## CoBe4Si [F-43m, No. 216], (110) surface plane
RPBE results
ΔE_ads of undissociated H2O at the RPBE level: -0.84 eV

## Pb3Bi24ThTe12Se12S4 [Cm], (001) surface
RPBE results
ΔE_ads of undissociated H2O at the RPBE level: -0.24 eV

## Ni7Ge3 [Cmmm, No. 65], (010) surface plane
RPBE results
ΔE_ads of undissociated H2O at the RPBE level: -0.17 eV

## PbLa3Sb4Se4S8 [P1, No. 1], (100) surface plane
RPBE results
ΔE_ads of undissociated H2O at the RPBE level: -0.48 eV

## ZnBeTe2 [I-42d, No. 122], (102) surface plane
RPBE results
ΔE_ads of undissociated H2O at the RPBE level: -0.73 eV